When CdSnO2 [P4mm] is calculated with SevenNet-l3i5+D3(BJ) (machine-learned potential) (remark: doubtful: it relaxed to a cell whose proportions differ from the given one's by over 8%), the wavenumber of the lowest-lying optical phonon at the Brillouin zone centre (negative if imaginary) is 93.44 cm^-1.